DFT results

Task: estimate the PBEsol on r²SCAN+rVV10 geometries result for a free-standing (111) slab of monoclinic (P21/c) ZrO2 with 6 cation layers (bare, doped with 1 Sr for Zr and 1 O vacancy per 49 Å² cell, dopants in the second cation layer) (remark: the same calculation in r2SCAN+rVV10 missed its lab check; includes a lasting rearrangement of the host).
Answer: E_seg (vs. film center, < 0 favorable) -1.093 eV per Sr